First-principles data

Formula, Case, Method, Transition-state interatomic distance of the H–Cl bond made in the reaction [Å], TS bond length of the As–H bond that is cleaved [Å], TS bond length of the Ga–Cl bond that is cleaved [Å], Lower bound on the imaginary frequency of the transition state [cm⁻¹]
otherwise clean GaAs(001)-β2(2×4) surface, "reaction AsH3(g) + Cl* → AsH2* + HCl(g) (exchange with a surface group; the molecule's H atom bonds to the surface group's Cl atom, and the rest of the molecule stays on the surface) at a surface Ga atom at the trench's edge, a neighbouring As bears H, 2.55 nm² cell", r²SCAN+rVV10, 1.30, 2.56, 3.49, 64